* HfZrW2Ag2 (Imma): DFT (PBEsol) (remark: doubtful: the reference from which the result counts may be unsound) energy relative to the composition-weighted average of HfWAg and ZrWAg in their P4/nmm forms -0.632 meV atom⁻¹
* Hf3ZrW4Ag4 (I4mm): DFT (PBEsol) (remark: doubtful: the reference from which the result counts may be unsound) energy relative to the composition-weighted average of HfWAg and ZrWAg in their P4/nmm forms -0.037 meV atom⁻¹